{"compound": "monoclinic Co₄PdPt", "space_group": "Cm, monoclinic", "method": "PBEsol", "net magnetic moment [μB per atom]": 1.27}
{"compound": "hexagonal PdIn", "space_group": "P6/mmm, hexagonal", "method": "PBEsol", "bulk modulus [GPa]": 116}
{"compound": "L21 CrNi₂Al", "method": "r2SCAN", "volume [Å³ per atom]": 12.1}
{"compound": "Rb2KNF6", "space_group": "Fm-3m", "method": "HSE06", "mean electron effective mass [electron masses]": 1.76}
{"compound": "tetragonal La₂TaPt₄Si₃", "space_group": "P4̄m2, tetragonal", "method": "PET-OMat-S (machine-learned potential)", "remark": "without LO-TO splitting", "highest zone-center phonon frequency [cm⁻¹]": 329}
{"compound": "monoclinic Zr₂SOH₂Br₂", "space_group": "Pm, monoclinic", "method": "rev-vdW-DF2", "formation energy [eV per atom]": -1.63}
{"compound": "Au5Zn", "space_group": "P-62m", "method": "LDA", "volume [Å³ per atom]": 16.2}
{"compound": "orthorhombic Sc₈AsPS₄", "space_group": "Amm2, orthorhombic", "method": "MACE-MPA-0 (machine-learned potential)", "volume [Å³ per atom]": 19.0}
{"compound": "tetragonal CaNiN", "space_group": "P4₂/mmc, tetragonal", "method": "LDA", "formation energy [eV per atom]": -0.92}
{"compound": "RbBrI6", "space_group": "R-3m", "method": "PBEsol", "elastic Debye temperature [K]": 93.24}
{"compound": "tetragonal ordered InP₀.₅Sb₀.₅", "space_group": "P4̄m2, tetragonal", "system": "1.5 GPa", "method": "PBEsol", "mean Fermi velocity [10⁵ m/s]": 9.960}
{"compound": "Pt4Cu3Sn", "space_group": "I4/mmm", "method": "r2SCAN+rVV10", "density of states within about 0.2 eV of the Fermi level [states/eV per atom]": 0.319}
{"compound": "monoclinic HfVSe₃Te", "space_group": "Pm, monoclinic", "system": "without spin polarization", "method": "rev-vdW-DF2", "lattice constant a [Å]": 6.289, "lattice constant b [Å]": 3.567, "lattice constant c [Å]": 12.47, "density [g/cm³]": 7.052, "mean distance to the nearest neighbour [Å]": 2.579}
{"compound": "triclinic HgIn₂PbI₃Cl", "space_group": "P1, triclinic", "system": "Cm atomic arrangement with 42% mixed pairs", "method": "PBEsol", "volume [Å³ per atom]": 33.5}
{"compound": "Y3Lu3Ta2O14", "space_group": "C2", "system": "+2.4% shear strain between [010] and [001]", "method": "r2SCAN", "mean electron effective mass [electron masses]": 1.18}
{"compound": "hexagonal RuB", "space_group": "P6̄m2, hexagonal", "system": "uniaxial [112̄0] strain of -0.8%", "method": "r2SCAN", "lattice constant a [Å]": 2.859, "lattice constant c [Å]": 2.850, "density [g/cm³]": 9.257, "mean distance to the nearest neighbour [Å]": 2.176, "shortest distance from B to its first shell of neighbours [Å]": 2.176, "longest distance from B to its first shell of neighbours [Å]": 2.181, "experiment": "unstrained RuB (WC type, P-6m2): a = 2.852, c = 2.855 Å"}